Calculated properties

Formula; Symmetry; System; Functional; Remark; Result
zinc-blende SiGe; F-43m; P on Ge's site next to a vacancy of Si, an ordered alloy, charge 0, spin 1/2, about Cs symmetry, nucleus: Ge with 4 Si at 2.40 to 2.41 Å, 3.99 Å from the atom with the most spin, mean of 2 alike; HSE06; the isotropic part lacks core polarization; "isotropic ⁷³Ge hyperfine coupling a -11.0 MHz; axial ⁷³Ge hyperfine coupling b (A∥ = a + 2b) -2.27 MHz"
individual O₂ molecule on an unsupported graphene monolayer containing a single-ring six-vacancy cluster with 6 O_C substitutions on its rim; -; in its physisorption well on the way in; rev-vdW-DF2 on r2SCAN+rVV10 geometries; -; net spin moment 2 μB